With r²SCAN+rVV10, we obtain for an isolated slab with 6 metal-atom layers built from bulk P21/c HfO2 in the (010) orientation (after adsorption of 4 H2O per 26 Å² on each of the two surfaces) (remark: not checked against measurements) a percent change in the distance between cation planes 1 and 2 with respect to the bulk (counting inward from each surface and averaging the two) of 0.3 %, a percent change in the distance between cation planes 2 and 3 with respect to the bulk (counting inward from each surface and averaging the two) of 0.1 % and a percent change in the distance between cation planes 3 and 4 with respect to the bulk (counting inward from each surface and averaging the two) of 0.0 %. Calculations on a freestanding ZrO2 membrane with (210) faces and 3 cation layers, derived from the antipolar orthorhombic Pbca polymorph (bare slab, Miller indices for a 10.1 × 5.3 × 5.1 Å cell) with r²SCAN+rVV10 (remark: this method missed its lab check; it may have no barrier to the lower form; only metastable) yield a bulk-referenced out-of-plane strain between cation planes 1 and 2 (labeled from the higher-vacuum-level side) of 6.3 % and a bulk-referenced out-of-plane strain between cation planes 2 and 3 (labeled from the higher-vacuum-level side) of -16.2 %. Calculations on a free-standing (112) film of 8 cation layers cut from tetragonal (P42/nmc) Hf0.5Zr0.5O2 (indexed on a 3.6 × 3.6 × 5.2 Å cell, Hf and Zr in alternate planes, with 2 H2O taken up on each face per 37 Å² cell) with r²SCAN+rVV10 (remark: not checked against measurements; it may have no barrier to the lower form; only metastable) yield a percent change in the distance between cation planes 1 and 2 with respect to the bulk (counting inward from each surface and averaging the two) of -8.6 %, a percent change in the distance between cation planes 2 and 3 with respect to the bulk (counting inward from each surface and averaging the two) of 3.6 %, a percent change in the distance between cation planes 3 and 4 with respect to the bulk (counting inward from each surface and averaging the two) of 1.0 % and a percent change in the distance between cation planes 4 and 5 with respect to the bulk (counting inward from each surface and averaging the two) of -2.9 %. With r²SCAN+rVV10, we obtain for a theta-Al2O3 (-201) slab model (space group C2/m, 8 cation layers, no substrate) (bare slab, Miller indices for a 11.8 × 2.9 × 5.6 Å cell) (remark: this method missed its lab check) a percent change in the distance between cation planes 1 and 2 with respect to the bulk (counting inward from each surface and averaging the two) of -9.0 %, a percent change in the distance between cation planes 2 and 3 with respect to the bulk (counting inward from each surface and averaging the two) of 0.6 %, a percent change in the distance between cation planes 3 and 4 with respect to the bulk (counting inward from each surface and averaging the two) of -1.2 % and a percent change in the distance between cation planes 4 and 5 with respect to the bulk (counting inward from each surface and averaging the two) of 0.4 %.